Computed values

[r²SCAN] Fe8MoHf3 [R3m]: resistivity times mean free path along worst axis = 18.9 ×10⁻¹⁶ Ω m², spin polarisation of current = -22 %
[r²SCAN] BiAu5Sr6 [Cmmm]: resistivity times mean free path along worst axis = 30.7 ×10⁻¹⁶ Ω m²